First-principles data

Compound	System	Functional	Remark	Result
Si (Fd-3m) with Cd on 1.56% of the Si sites (7.7×10²⁰ cm⁻³)	periodic array of neutral dopants, at the undoped r2SCAN lattice, no spin-orbit coupling	r2SCAN	not checked against measurements; its carriers are neither clearly free nor bound	doping-induced conduction band edge shift (aligned at the host cores) 0.076 eV; spectral weight retained by the conduction band edge 97 %; Cd character of the CBM 1.4 %; conduction band edge spin splitting (minority minus majority) 0.014 eV
GaN (P63mc) with As on 6.25% of the N sites (2.7×10²¹ cm⁻³)	periodic array of neutral dopants, at the undoped r2SCAN lattice, no spin-orbit coupling	r2SCAN	not checked against measurements	doping-induced conduction band edge shift (aligned at the host cores) 0.040 eV; spectral weight retained by the conduction band edge 86 %; As character of the CBM 0.9 %